First-principles data

Task: estimate the LDA result for the (001) surface plane of Sc2InN3 [Cmcm, no. 63] (9.1 Å thin film).
Answer: electron affinity (EA) 3.05 eV

Task: estimate the HSE06 result for the (11-20) surface plane of CaHSBr [P6_3mc, no. 186] (6.5 Å thin film).
Answer: electron affinity (EA) 1.85 eV

Task: estimate the AM05 result for the (101) surface plane of scheelite-type LuVO4 [I4_1/a, no. 88] (9.0 Å thin film).
Answer: electron affinity (EA) 2.85 eV

Q: What does PBEsol give for a (100) film of Rb2PBr5 (about 12 Å thick (on the ordered crystal's own axes), with Cl for the outermost Br)?
A: The electron affinity (EA) is 3.31 eV.

Task: estimate the LDA result for the (11-20) surface of SrMg2F6 [P-31m] (7.9 Å film).
Answer: electron affinity (EA) 2.31 eV

Q: What does r²SCAN+D3(BJ) give for a 2D sheet of ordered W0.5Mo0.5S2 [Pc, no. 7] (N = 2 layers) (remark: doubtful)?
A: The electron affinity (EA) is 4.15 eV.

Task: estimate the r2SCAN result for the (11-20) surface plane of GaPbIO6 [P312, no. 149] (7.8 Å thin film).
Answer: electron affinity (EA) 5.11 eV

Q: What does r2SCAN give for the (11-20) surface of PbGeTeO6 [P312] (5.1 Å film)?
A: The electron affinity (EA) is 3.60 eV.

Task: estimate the r²SCAN+D3(BJ) result for a sheet of Te2Se [P63mc] (4 layers) (remark: doubtful).
Answer: electron affinity (EA) 5.83 eV

Task: estimate the PBEsol result for the (100) surface plane of Pb2SnS3 [Imm2, no. 44] (8.3 Å thin film).
Answer: electron affinity (EA) 3.62 eV

Q: What does optB88-vdW give for a 2D sheet of Y2CBr2 [R-3m, no. 166] (N = 3 layers)?
A: The electron affinity (EA) is 5.19 eV.

Task: estimate the r²SCAN+SOC result for the (11-20) surface plane of InB2P2As [P3m1, no. 156] (3.5 Å thin film).
Answer: electron affinity (EA) 4.12 eV

Q: What does HISS+SOC give for the (001) surface plane of Cs5HBr4 [I4/mmm, no. 139] (17.6 Å thin film)?
A: The electron affinity (EA) is 0.85 eV.

Q: What does PBEsol give for the (010) surface plane of ordered Ga0.5Al0.5BP2 [Cm, no. 8] (3.5 Å thin film)?
A: The electron affinity (EA) is 4.26 eV.

Q: What does r2SCAN give for the (010) surface of MgCdS2 [Pmc21] (21.1 Å film)?
A: The electron affinity (EA) is 3.94 eV.

Q: What does PBEsol give for the (100) surface plane of LaScAl2O6 [Imm2, no. 44] (7.9 Å thin film) (remark: doubtful: the cell's symmetry or starting geometry may have kept it from a lower structure)?
A: The electron affinity (EA) is 3.26 eV.

Q: What does r²SCAN+SOC give for the (010) surface plane of Ga2AlNAs2 [Cm, no. 8] (5.6 Å thin film)?
A: The electron affinity (EA) is 4.41 eV.

Task: estimate the HSE06 result for the (001) surface plane of Ca3VN3 [Cmcm, no. 63] (5.0 Å thin film).
Answer: electron affinity (EA) 1.70 eV

Task: estimate the PBEsol result for the (010) surface plane of Sr2PdO4 [Pbam, no. 55] (14.6 Å thin film).
Answer: electron affinity (EA) 3.18 eV

Q: What does rev-vdW-DF2 give for the (110) surface plane of BaAgAsTe3 [P2_1/m, no. 11] (11.6 Å thin film)?
A: The electron affinity (EA) is 3.35 eV.

Task: estimate the r²SCAN+D3(BJ) result for a sheet of Mo2SSeTe2 (remark: doubtful).
Answer: electron affinity (EA) 3.95 eV

Q: What does LDA give for the (100) surface plane of ordered InP0.4As0.2Sb0.4 [Imm2, no. 44] (6.5 Å thin film)?
A: The electron affinity (EA) is 4.64 eV.

Q: What does BLYP give for the (11-20) surface plane of ordered GeS0.2Se0.6Te0.2 [R3m, no. 160] (5.9 Å thin film)?
A: The electron affinity (EA) is 3.85 eV.

Task: estimate the HSE06 result for the (11-20) surface plane of CaZnOS [P6_3mc, no. 186] (9.3 Å thin film).
Answer: electron affinity (EA) 1.94 eV

Task: estimate the HSE06 result for a neutral V vacancy in a sheet of MgV2O2F8 (26-atom cell) (remark: doubtful).
Answer: electron affinity (EA) 8.90 eV

Task: estimate the HSE06 result for the (010) surface of Ag2SiTe3 [Cc] (6.6 Å film).
Answer: electron affinity (EA) 4.62 eV

Q: What does rev-vdW-DF2 give for the (100) surface plane of Ba4SbTe2Br [I4/mmm, no. 139] (10.3 Å thin film)?
A: The electron affinity (EA) is 2.69 eV.

Task: estimate the r2SCAN result for the (001) surface plane of monoclinic AlNbO4 [C2/m, no. 12] (18.5 Å thin film).
Answer: electron affinity (EA) 3.50 eV

Q: What does BEEF-vdW give for the (001) surface plane of La2WN4 [Fddd, no. 70] (16.4 Å thin film)?
A: The electron affinity (EA) is 3.87 eV.

Task: estimate the MS0 result for the (100) surface plane of In3GaAl2N6 [C2, no. 5] (14.9 Å thin film).
Answer: electron affinity (EA) 4.19 eV

Q: What does LDA give for a 2D sheet of YZnPS [R-3m, no. 166] (1-layer)?
A: The electron affinity (EA) is 5.35 eV.

Q: What does HSE06 give for the (10-11) surface plane of RaCa2Sb2 [P-3m1, no. 164] (11.9 Å thin film)?
A: The electron affinity (EA) is 1.87 eV.